Simulation summary

We ran r²SCAN on NbIrPb in F-43m and found that its modulus of rigidity (Hill average) is 60.51 GPa, its E_Hill is 162.5 GPa, its elastic stiffness c11 is 254.5 GPa, its elastic stiffness c12 is 131.3 GPa, its elastic stiffness c44 is 59.80 GPa and its ν (Hill average) is 0.343.
When La3Y5Ge3Se5 in Cm is calculated with PET-OMat-S (machine-learned potential), the modulus of rigidity (Hill average) is 37.17 GPa, the E_Hill is 93.35 GPa, the frequency of the highest optical mode at Γ in the computed cell is 195.1 cm^-1, the energy relative to the composition-weighted average of La8Ge3Se5 and Y8Ge3Se5 in their R-3m forms is 33.81 meV/atom, the ν (Hill average) is 0.256 and the longitudinal sound speed in the polycrystalline material is 4.448 km/s.
When CuIrS2 in P2_1/m is calculated with SevenNet-0 (machine-learned potential), the modulus of rigidity (Hill average) is 18.88 GPa, the E_Hill is 53.37 GPa, the ν (Hill average) is 0.414, the longitudinal sound speed in the polycrystalline material is 4.252 km/s, the transverse sound velocity v_t of the polycrystalline aggregate is 1.632 km/s and the Debye temperature from elastic wave velocities is 207.5 K.
When Pd3CuZn in Cmcm is calculated with GGA-PBEsol, the modulus of rigidity (Hill average) is 54.70 GPa, the E_Hill is 149.1 GPa, the ν (Hill average) is 0.363, the longitudinal sound speed in the polycrystalline material is 4.815 km/s, the transverse sound velocity v_t of the polycrystalline aggregate is 2.233 km/s and the Debye temperature from elastic wave velocities is 313.9 K.
When LaMn2SiN in Cmcm is calculated with PET-OMat-S (machine-learned potential) (remark: not the ground state), the modulus of rigidity (Hill average) is 67.82 GPa, the E_Hill is 176.2 GPa, the ν (Hill average) is 0.299, the longitudinal sound speed in the polycrystalline material is 6.007 km/s, the transverse sound velocity v_t of the polycrystalline aggregate is 3.215 km/s and the Debye temperature from elastic wave velocities is 436.2 K.
When In6AlAs6Sb in R3m is calculated with GGA-PBEsol, the modulus of rigidity (Hill average) is 26.00 GPa, the E_Hill is 67.38 GPa, the elastic stiffness c11 is 93.58 GPa, the elastic stiffness c12 is 38.26 GPa and the elastic stiffness c13 is 31.76 GPa.
When Y3Sc3In2N8 in P2/m is calculated with GGA-PBEsol, the modulus of rigidity (Hill average) is 114.4 GPa, the E_Hill is 284.4 GPa, the ν (Hill average) is 0.244, the longitudinal sound speed in the polycrystalline material is 7.460 km/s, the transverse sound velocity v_t of the polycrystalline aggregate is 4.343 km/s and the Debye temperature from elastic wave velocities is 614.4 K.
We ran PET-OMat-S (machine-learned potential) on Mo2CoNiGe2 in Pmc2_1 and found that its modulus of rigidity (Hill average) is 89.17 GPa, its E_Hill is 234.1 GPa, its frequency of the highest optical mode at Γ in the computed cell is 304.6 cm^-1, its energy relative to the composition-weighted average of MoCoGe and MoNiGe in their Pnma forms is 3.462 meV/atom, its ν (Hill average) is 0.313 and its longitudinal sound speed in the polycrystalline material is 5.932 km/s.
When BaSr2Au3In9 in Fmm2 is calculated with PET-OMAD-S (machine-learned potential), the modulus of rigidity (Hill average) is 20.33 GPa, the E_Hill is 53.78 GPa, the frequency of the highest optical mode at Γ in the computed cell is 172.5 cm^-1, the energy relative to the composition-weighted average of BaAuIn3 and SrAuIn3 in their I4mm forms is 1.838 meV/atom, the ν (Hill average) is 0.323 and the longitudinal sound speed in the polycrystalline material is 3.078 km/s.
When BaMgAl2Si in Imm2 is calculated with PET-OMAD-S (machine-learned potential), the modulus of rigidity (Hill average) is 32.84 GPa, the E_Hill is 80.60 GPa, the ν (Hill average) is 0.227, the longitudinal sound speed in the polycrystalline material is 5.147 km/s, the transverse sound velocity v_t of the polycrystalline aggregate is 3.058 km/s and the Debye temperature from elastic wave velocities is 354.3 K.
When Ca3PCl3 in Pm-3m is calculated with vdW-DF2, the modulus of rigidity (Hill average) is 26.63 GPa, the E_Hill is 65.47 GPa, the elastic stiffness c11 is 91.66 GPa, the elastic stiffness c12 is 14.66 GPa, the elastic stiffness c44 is 20.72 GPa and the ν (Hill average) is 0.229.
We ran MACE-MPA-0 (machine-learned potential) on Cu2CdSnSeTe3 in Cm and found that its modulus of rigidity (Hill average) is 15.54 GPa, its E_Hill is 41.59 GPa and its ν (Hill average) is 0.338.
When HfTi3Rh4Si4 in Pm is calculated with PET-OMat-S (machine-learned potential), the modulus of rigidity (Hill average) is 81.72 GPa, the E_Hill is 213.1 GPa, the frequency of the highest optical mode at Γ in the computed cell is 396.0 cm^-1, the energy relative to the composition-weighted average of TiRhSi and HfRhSi in their Pnma forms is 3.331 meV/atom, the ν (Hill average) is 0.303 and the longitudinal sound speed in the polycrystalline material is 6.071 km/s.
When Al2SbP in P-4m2 is calculated with GGA-PBEsol, the modulus of rigidity (Hill average) is 35.61 GPa, the E_Hill is 90.80 GPa, the energy relative to the composition-weighted average of AlP and AlSb in their F-43m forms is 70.30 meV/atom, the ν (Hill average) is 0.275, the longitudinal sound speed in the polycrystalline material is 5.731 km/s and the transverse sound velocity v_t of the polycrystalline aggregate is 3.192 km/s.
We ran PET-OMat-S (machine-learned potential) on ZrMnGe in I4/mmm and found that its modulus of rigidity (Hill average) is 72.04 GPa, its E_Hill is 181.4 GPa, its elastic stiffness c11 is 177.0 GPa, its elastic stiffness c12 is 118.8 GPa, its elastic stiffness c13 is 80.93 GPa and its elastic stiffness c33 is 213.5 GPa.
When Cd4HgSeTe4 in Imm2 is calculated with PET-MAD-S 1.6+D3(BJ) (machine-learned potential), the modulus of rigidity (Hill average) is 11.64 GPa, the E_Hill is 31.92 GPa, the ν (Hill average) is 0.371, the longitudinal sound speed in the polycrystalline material is 3.036 km/s, the transverse sound velocity v_t of the polycrystalline aggregate is 1.373 km/s and the Debye temperature from elastic wave velocities is 143.2 K.
We ran MACE-MPA-0 (machine-learned potential) on Au2CdO4 in I4_1/a and found that its modulus of rigidity (Hill average) is 38.12 GPa, its E_Hill is 101.7 GPa, its elastic stiffness c11 is 166.2 GPa, its elastic stiffness c12 is 79.10 GPa, its elastic stiffness c13 is 66.54 GPa and its elastic stiffness c33 is 164.3 GPa.
When Pd2Cu2InSn in I4mm is calculated with SevenNet-0 (machine-learned potential), the modulus of rigidity (Hill average) is 18.28 GPa, the E_Hill is 51.79 GPa, the elastic stiffness c11 is 118.3 GPa, the elastic stiffness c12 is 97.04 GPa, the elastic stiffness c13 is 89.10 GPa and the elastic stiffness c33 is 145.6 GPa.
When CdHg5Se6 in P31m is calculated with r²SCAN, the modulus of rigidity (Hill average) is 13.38 GPa, the E_Hill is 36.84 GPa, the energy relative to the composition-weighted average of CdSe and HgSe in their P63mc forms is 2.669 meV/atom, the ν (Hill average) is 0.377, the longitudinal sound speed in the polycrystalline material is 3.021 km/s and the transverse sound velocity v_t of the polycrystalline aggregate is 1.342 km/s.
When Ba6Ni2S3O5 in C2 is calculated with PET-OMat-S (machine-learned potential), the modulus of rigidity (Hill average) is 17.99 GPa, the E_Hill is 47.62 GPa, the frequency of the highest optical mode at Γ in the computed cell is 544.7 cm^-1, the ν (Hill average) is 0.324, the longitudinal sound speed in the polycrystalline material is 3.789 km/s and the transverse sound velocity v_t of the polycrystalline aggregate is 1.933 km/s.
We ran r²SCAN on Na2ScSbSe4 in P2/m and found that its modulus of rigidity (Hill average) is 28.32 GPa, its E_Hill is 69.89 GPa, its ν (Hill average) is 0.234, its longitudinal sound speed in the polycrystalline material is 4.262 km/s, its transverse sound velocity v_t of the polycrystalline aggregate is 2.512 km/s and its Debye temperature from elastic wave velocities is 285.6 K.
We ran WC on HgZn3S4 in Amm2 and found that its modulus of rigidity (Hill average) is 21.01 GPa, its E_Hill is 58.12 GPa, its ν (Hill average) is 0.384, its longitudinal sound speed in the polycrystalline material is 4.574 km/s, its transverse sound velocity v_t of the polycrystalline aggregate is 1.988 km/s and its Debye temperature from elastic wave velocities is 244.3 K.
We ran PET-OMat-S (machine-learned potential) on Cs4Ca4AsPSb2 in I4mm and found that its modulus of rigidity (Hill average) is 9.65 GPa, its E_Hill is 24.28 GPa, its frequency of the highest optical mode at Γ in the computed cell is 227.4 cm^-1, its energy relative to the composition-weighted average of Cs2Ca2AsSb and Cs2Ca2PSb in their P4mm forms is -0.348 meV/atom, its ν (Hill average) is 0.258 and its longitudinal sound speed in the polycrystalline material is 2.883 km/s.
We ran PET-OMat-S (machine-learned potential) on Cu4MoSO10 in Cm and found that its modulus of rigidity (Hill average) is 15.79 GPa, its E_Hill is 43.33 GPa, its frequency of the highest optical mode at Γ in the computed cell is 1118 cm^-1, its ν (Hill average) is 0.372, its longitudinal sound speed in the polycrystalline material is 4.268 km/s and its transverse sound velocity v_t of the polycrystalline aggregate is 1.929 km/s.
We ran MACE-MPA-0 (machine-learned potential) on Mg4Sn3 in Immm and found that its modulus of rigidity (Hill average) is 8.54 GPa, its E_Hill is 24.12 GPa, its ν (Hill average) is 0.411, its longitudinal sound speed in the polycrystalline material is 3.547 km/s, its transverse sound velocity v_t of the polycrystalline aggregate is 1.376 km/s and its Debye temperature from elastic wave velocities is 161.4 K.
We ran PET-OMat-S (machine-learned potential) on Ti2MoMn3 in P4/mmm and found that its modulus of rigidity (Hill average) is 85.28 GPa, its E_Hill is 222.9 GPa, its elastic stiffness c11 is 369.8 GPa, its elastic stiffness c12 is 111.6 GPa, its elastic stiffness c13 is 103.4 GPa and its elastic stiffness c33 is 354.5 GPa.
We ran rVV10 on LaHCl2 in R3m and found that its modulus of rigidity (Hill average) is 17.89 GPa, its E_Hill is 44.71 GPa, its elastic stiffness c11 is 95.42 GPa, its elastic stiffness c12 is 25.55 GPa and its elastic stiffness c13 is 12.37 GPa.
We ran EAM (force field) on Co3Ag2Al in C2/m and found that its modulus of rigidity (Hill average) is 42.88 GPa, its E_Hill is 116.8 GPa, its ν (Hill average) is 0.361, its longitudinal sound speed in the polycrystalline material is 4.911 km/s, its transverse sound velocity v_t of the polycrystalline aggregate is 2.287 km/s and its Debye temperature from elastic wave velocities is 316.9 K.
We ran GGA-PBEsol on CdSnPSb in Cc and found that its modulus of rigidity (Hill average) is 22.65 GPa, its E_Hill is 59.25 GPa and its ν (Hill average) is 0.308.
We ran GGA-PBEsol on Ba3HfSn2O9 in P-3m1 and found that its modulus of rigidity (Hill average) is 98.09 GPa, its E_Hill is 243.9 GPa, its elastic stiffness c11 is 287.2 GPa and its elastic stiffness c12 is 92.03 GPa.
When PdTl2Cl6 in Fm-3m is calculated with PET-MAD-S 1.6 (machine-learned potential), the modulus of rigidity (Hill average) is 9.17 GPa, the E_Hill is 23.60 GPa, the elastic stiffness c11 is 27.46 GPa, the elastic stiffness c12 is 13.93 GPa, the elastic stiffness c44 is 11.25 GPa and the ν (Hill average) is 0.287.
When Fr3KBr2Cl2 in Cmmm is calculated with GGA-PBEsol, the modulus of rigidity (Hill average) is 6.19 GPa, the E_Hill is 16.13 GPa, the frequency of the highest optical mode at Γ in the computed cell is 130.5 cm^-1, the energy relative to the composition-weighted average of Fr3KBr4 and Fr3KCl4 in their Cmmm forms is 1.673 meV/atom, the ν (Hill average) is 0.304 and the longitudinal sound speed in the polycrystalline material is 2.202 km/s.